Simulation summary

DFT-LDA run on Ta4Se3S3 in Pm finished: N(E) within ~0.4 eV of E_F = 0.428 states/eV per atom
GGA-PBEsol run on V-Ni-Ga compound VNiGa in P6_3/mmc, Va(Ga)^{0}, 36-atom host supercell finished: N(E) within ~0.4 eV of E_F = 0.953 states/eV per atom
HSE run on BaAu3Ga2 in P6/mmm, In substituting for Au, 1 in 18 finished: N(E) within ~0.4 eV of E_F = 0.370 states/eV per atom
GGA-PBEsol run on Ti4N2PSb in P-6m2, neutral Sb-on-P antisite, 32-atom cell finished: N(E) within ~0.4 eV of E_F = 0.513 states/eV per atom
DFT-LDA run on Cu-Ga-Al compound Cu2GaAl3 in P-4m2 finished: N(E) within ~0.4 eV of E_F = 0.288 states/eV per atom
v2-sregTM run on U3Cu4Ge4 (uranium copper germanide) in C2/m finished: N(E) within ~0.4 eV of E_F = 0.975 states/eV per atom, spin polarisation in the vicinity of the Fermi level = 70.47 %, maximum spin magnetic moment on a single atom = 2.291 Bohr magnetons
HSE run on BaRu2AsP in I4mm, Ge substituting for As, 1 in 5 finished: N(E) within ~0.4 eV of E_F = 0.251 states/eV per atom
GGA-PBEsol run on Ti6InSb2 (titanium indium antimonide) in P-62m, Bi(Sb), 25% Bi substitution finished: N(E) within ~0.4 eV of E_F = 0.820 states/eV per atom
r²SCAN run on TiNi4Cu in F-43m, Mo substituting for Ti, 1 in 4 finished: N(E) within ~0.4 eV of E_F = 0.734 states/eV per atom
r²SCAN run on Fe4CoNi15 in P4/mmm, Mn substituting for Fe (site 2 of 2), 12.5% Mn finished: N(E) within ~0.4 eV of E_F = 0.674 states/eV per atom, spin polarisation in the vicinity of the Fermi level = -61.36 %, total magnetic moment per cell = 50.8 Bohr magnetons, maximum spin magnetic moment on a single atom = 3.635 Bohr magnetons
r²SCAN run on Zr2Ti2CrN5 (zirconium titanium chromium nitride) in I4/mmm, Vac(Cr)^{0}, 50-atom host supercell finished: N(E) within ~0.4 eV of E_F = 0.330 states/eV per atom, spin polarisation in the vicinity of the Fermi level = -0.92 %, total magnetic moment per cell = 10.81 Bohr magnetons, maximum spin magnetic moment on a single atom = 2.424 Bohr magnetons
r²SCAN+SOC run on Nb-W compound Nb5W3 in Cmmm finished: N(E) within ~0.4 eV of E_F = 0.910 states/eV per atom
GGA-PBEsol run on La-Pt-Sn compound LaPtSn2 in P2_1/m, Bi(Sn) (site 1 of 3), substitution level 1/16 finished: N(E) within ~0.4 eV of E_F = 0.365 states/eV per atom
HSE run on Ti2Ta2C3 (titanium tantalum carbide) in P-1, Sn(Ta), substitution level 1/8 finished: N(E) within ~0.4 eV of E_F = 0.244 states/eV per atom
HSE run on Sr-La-Au compound SrLa5Au6 in C2/m finished: N(E) within ~0.4 eV of E_F = 0.621 states/eV per atom
GGA-PBEsol run on LaTi2FeO6 (lanthanum titanium iron oxide) in R3, Ti(La)^{0}, 40-atom host supercell finished: N(E) within ~0.4 eV of E_F = 0.412 states/eV per atom, spin polarisation in the vicinity of the Fermi level = -61.70 %, total magnetic moment per cell = 12.94 Bohr magnetons, maximum spin magnetic moment on a single atom = 3.428 Bohr magnetons